Simulation summary

rutile SnO2 in P42/mnm, Fe on Sn's site, charge +1, 3 unpaired electrons, no free-carrier scattering, 1e20 defects/cm³ | PBEsol (partly with r2SCAN force constants) + T-matrix and Boltzmann transport (remark: the same calculation in r2SCAN missed its lab check on dopants that give free carriers; the defect's scattering is probably a little low; leaves out scattering by the defect's spin or reorientation; the change in the bonds probably reaches beyond the atoms calculated; sensitive to a small gap between the defect's levels) | average phonon-defect scattering rate at 1.5 THz due to force-constant changes only: 0.46 ns⁻¹ | average phonon-defect scattering rate at 2 THz due to force-constant changes only: 2.0 ns⁻¹ | average phonon-defect scattering rate at 3 THz due to force-constant changes only: 47 ns⁻¹ | average phonon-defect scattering rate at 4 THz due to force-constant changes only: 42 ns⁻¹ | average phonon-defect scattering rate at 6 THz due to force-constant changes only: 63 ns⁻¹ | average phonon-defect scattering rate at 8 THz due to force-constant changes only: 110 ns⁻¹
zinc blende AlAs, $\mathrm{Ga_{Al}}$, with 1 × 10²⁰ cm⁻³ of charge-neutral defects | HSE06 (partly with r2SCAN force constants) + T-matrix and Boltzmann transport (remark: the same calculation in r2SCAN missed its lab check) | average phonon-defect scattering rate at 0.5 THz due to force-constant changes only: 0.00011 ns⁻¹ | average phonon-defect scattering rate at 1 THz due to force-constant changes only: 0.0023 ns⁻¹ | average phonon-defect scattering rate at 1.5 THz due to force-constant changes only: 0.016 ns⁻¹ | average phonon-defect scattering rate at 2 THz due to force-constant changes only: 0.076 ns⁻¹ | average phonon-defect scattering rate at 3 THz due to force-constant changes only: 1.4 ns⁻¹ | average phonon-defect scattering rate at 4 THz due to force-constant changes only: 0.74 ns⁻¹
3C-GaP, $\mathrm{Si_{i}}$, defect charge +2, concentration 1e20 cm⁻³, carrier-phonon scattering not included | r2SCAN + T-matrix and Boltzmann transport (remark: this method missed its lab check on dopants that give free carriers; the defect's scattering is probably a little low) | average phonon-defect scattering rate at 0.5 THz due to force-constant changes only: 0.0029 ns⁻¹ | average phonon-defect scattering rate at 1 THz due to force-constant changes only: 0.051 ns⁻¹ | average phonon-defect scattering rate at 1.5 THz due to force-constant changes only: 0.44 ns⁻¹ | average phonon-defect scattering rate at 2 THz due to force-constant changes only: 3.6 ns⁻¹ | average phonon-defect scattering rate at 3 THz due to force-constant changes only: 71 ns⁻¹
BN in F-43m, Ga on B's site, neutral, 1e20 defects/cm³ | HSE06 (partly with r2SCAN force constants) + T-matrix and Boltzmann transport (remark: the same calculation in r2SCAN missed its lab check) | average phonon-defect scattering rate at 3 THz due to force-constant changes only: 0.041 ns⁻¹ | average phonon-defect scattering rate at 4 THz due to force-constant changes only: 0.13 ns⁻¹ | average phonon-defect scattering rate at 6 THz due to force-constant changes only: 0.81 ns⁻¹ | average phonon-defect scattering rate at 8 THz due to force-constant changes only: 3.5 ns⁻¹ | average phonon-defect scattering rate at 12 THz due to force-constant changes only: 45 ns⁻¹ | average phonon-defect scattering rate at 16 THz due to force-constant changes only: 100 ns⁻¹
wurtzite ZnO in P63mc, Sc on Zn's site, charge +1, no free-carrier scattering, 1e20 defects/cm³ | HSE06 (partly with r2SCAN force constants) + T-matrix and Boltzmann transport (remark: the same calculation in r2SCAN missed its lab check on dopants that give free carriers; the defect's scattering is probably a little low) | average phonon-defect scattering rate at 1.5 THz due to force-constant changes only: 1.2 ns⁻¹ | average phonon-defect scattering rate at 2 THz due to force-constant changes only: 3.8 ns⁻¹ | average phonon-defect scattering rate at 3 THz due to force-constant changes only: 19 ns⁻¹ | average phonon-defect scattering rate at 4 THz due to force-constant changes only: 10 ns⁻¹
C in Fd-3m, Fe on C's site, neutral, 1e20 defects/cm³ | r2SCAN + T-matrix and Boltzmann transport (remark: this method missed its lab check) | average phonon-defect scattering rate at 4 THz due to force-constant changes only: 0.13 ns⁻¹ | average phonon-defect scattering rate at 6 THz due to force-constant changes only: 0.69 ns⁻¹ | average phonon-defect scattering rate at 8 THz due to force-constant changes only: 2.3 ns⁻¹ | average phonon-defect scattering rate at 12 THz due to force-constant changes only: 18 ns⁻¹ | average phonon-defect scattering rate at 16 THz due to force-constant changes only: 170 ns⁻¹ | average phonon-defect scattering rate at 24 THz due to force-constant changes only: 89 ns⁻¹
MgO in Fm$\bar{3}$m, $\mathrm{B_{O}}$, 1E20 defects/cm3 of charge +3, B shifted off its lattice site (interstitial-like, adjacent vacancy), phonon scattering by carriers not included | r2SCAN + T-matrix and Boltzmann transport (remark: this method missed its lab check on dopants that give free carriers; the defect's scattering is probably a little low) | average phonon-defect scattering rate at 2 THz due to force-constant changes only: 8.8 ns⁻¹ | average phonon-defect scattering rate at 3 THz due to force-constant changes only: 45 ns⁻¹ | average phonon-defect scattering rate at 4 THz due to force-constant changes only: 150 ns⁻¹ | average phonon-defect scattering rate at 6 THz due to force-constant changes only: 240 ns⁻¹ | average phonon-defect scattering rate at 8 THz due to force-constant changes only: 230 ns⁻¹ | average phonon-defect scattering rate at 12 THz due to force-constant changes only: 270 ns⁻¹
wurtzite AlN in P6$_{3}$mc, $\mathrm{Si_{i}}$, defect charge +4, concentration 1e20 cm⁻³, carrier-phonon scattering not included | r2SCAN + T-matrix and Boltzmann transport (remark: this method missed its lab check on dopants that give free carriers; the defect's scattering is probably a little low; rough, as an atom is too loosely held to be harmonic) | average phonon-defect scattering rate at 2 THz due to force-constant changes only: 130 ns⁻¹ | average phonon-defect scattering rate at 3 THz due to force-constant changes only: 11 ns⁻¹ | average phonon-defect scattering rate at 4 THz due to force-constant changes only: 150 ns⁻¹ | average phonon-defect scattering rate at 6 THz due to force-constant changes only: 150 ns⁻¹ | average phonon-defect scattering rate at 8 THz due to force-constant changes only: 190 ns⁻¹ | average phonon-defect scattering rate at 12 THz due to force-constant changes only: 320 ns⁻¹
zinc blende AlP, $\mathrm{Ga_{Al}}$, with 1 × 10²⁰ cm⁻³ of charge-neutral defects | r2SCAN + T-matrix and Boltzmann transport (remark: this method missed its lab check) | average phonon-defect scattering rate at 1 THz due to force-constant changes only: 0.00086 ns⁻¹ | average phonon-defect scattering rate at 1.5 THz due to force-constant changes only: 0.0052 ns⁻¹ | average phonon-defect scattering rate at 2 THz due to force-constant changes only: 0.019 ns⁻¹ | average phonon-defect scattering rate at 3 THz due to force-constant changes only: 0.14 ns⁻¹ | average phonon-defect scattering rate at 4 THz due to force-constant changes only: 0.77 ns⁻¹ | average phonon-defect scattering rate at 6 THz due to force-constant changes only: 0.70 ns⁻¹
bixbyite In2O3 in Ia-3, Pt on In's site, S6-symmetric In site, charge +1, no free-carrier scattering, 1e20 defects/cm³ | r2SCAN + T-matrix and Boltzmann transport (remark: this method missed its lab check on dopants that give free carriers; the defect's scattering is probably a little low) | average phonon-defect scattering rate at 0.5 THz due to force-constant changes only: 0.018 ns⁻¹ | average phonon-defect scattering rate at 1 THz due to force-constant changes only: 0.24 ns⁻¹ | average phonon-defect scattering rate at 1.5 THz due to force-constant changes only: 1.1 ns⁻¹ | average phonon-defect scattering rate at 2 THz due to force-constant changes only: 3.2 ns⁻¹ | average phonon-defect scattering rate at 3 THz due to force-constant changes only: 21 ns⁻¹ | average phonon-defect scattering rate at 4 THz due to force-constant changes only: 33 ns⁻¹
diamond cubic Si, $\mathrm{Co_{Si}}$, defect charge +1, concentration 1e20 cm⁻³, carrier-phonon scattering not included | PBEsol (partly with r2SCAN force constants) + T-matrix and Boltzmann transport (remark: the same calculation in r2SCAN missed its lab check on dopants that give free carriers; from a small supercell, whose images affect the defect strongly; sensitive to a small gap between the defect's levels) | average phonon-defect scattering rate at 1 THz due to force-constant changes only: 0.19 ns⁻¹ | average phonon-defect scattering rate at 1.5 THz due to force-constant changes only: 1.0 ns⁻¹ | average phonon-defect scattering rate at 2 THz due to force-constant changes only: 3.3 ns⁻¹ | average phonon-defect scattering rate at 3 THz due to force-constant changes only: 48 ns⁻¹ | average phonon-defect scattering rate at 4 THz due to force-constant changes only: 92 ns⁻¹ | average phonon-defect scattering rate at 6 THz due to force-constant changes only: 97 ns⁻¹
cubic BP, $\mathrm{Al_{i}}$, defect charge +3, concentration 1e20 cm⁻³, carrier-phonon scattering not included | HSE06 (partly with r2SCAN force constants) + T-matrix and Boltzmann transport (remark: the same calculation in r2SCAN missed its lab check on dopants that give free carriers; from a small supercell, whose images affect the defect strongly) | average phonon-defect scattering rate at 1.5 THz due to force-constant changes only: 0.015 ns⁻¹ | average phonon-defect scattering rate at 2 THz due to force-constant changes only: 0.048 ns⁻¹ | average phonon-defect scattering rate at 3 THz due to force-constant changes only: 0.27 ns⁻¹ | average phonon-defect scattering rate at 4 THz due to force-constant changes only: 0.99 ns⁻¹ | average phonon-defect scattering rate at 6 THz due to force-constant changes only: 8.8 ns⁻¹ | average phonon-defect scattering rate at 8 THz due to force-constant changes only: 61 ns⁻¹